Calculated properties

[DFT (r2SCAN)] Cs5GdO4 (Pmmn) (remark: the magnetic order is undecided): magnetic moment per atom = 0.70 μB per atom
[DFT (r2SCAN)] niningerite (magnesium monosulfide): heat of formation = -1.68 eV/atom [lab value: formation enthalpy -346 kJ/mol (298.15 K)]
[PBE] Σ5(310) GB in V with two C solutes: solute segregation energy = -1.65 eV per solute, grain-boundary embrittlement energy E_emb = -1.13 eV per solute, grain boundary expansion = 0.310 Å
[DFT (PBE)] CoCuGa3 (P-3m1), (11-20) surface plane: H adsorption energy (PBE) = -0.33 eV
[DFT (r2SCAN)] Eu2Pd2In (C2/c), (11-1) surface plane: adsorption energy ΔE_ads of CH4 dissociated into neighboring fragments, calculated with r2SCAN = 0.12 eV, r2SCAN E_ads(CH4, molecular) = -0.18 eV
[DFT (PBE)] Ca2Au2Pb (P4/mbm): heat of formation = -0.71 eV/atom
[DFT (r2SCAN)] IrSnSb (F-43m): ρ = 10.96 g/cc, formation energy with respect to competing phases = 136 meV per atom, cohesive energy = 4.54 eV/atom, D(EF) = 0.45 per eV per atom
[DFT (PBE)] BaTh2RhIr2 (Cmcm): average volume per atom = 25.7 Å3/atom